[PBE] Al5W(10-10) surface (P6322, hexagonal), t_film = 8.5 Å: work function = 4.17 eV
[rev-vdW-DF2] HfNTi(010) surface (Cmmm, orthorhombic), t_film = 3.7 Å: work function = 3.85 eV
[r2SCAN] NiSi2 (Fm-3m), (111) surface, 9.3 Å film: work function = 4.60 eV [lab value: NiSi2 (Fm-3m): work function = 5.03 eV]
[PBEsol] iron arsenic sulfide(001) surface (P21/c, monoclinic), t_film = 7.9 Å (remark: doubtful): work function = 4.89 eV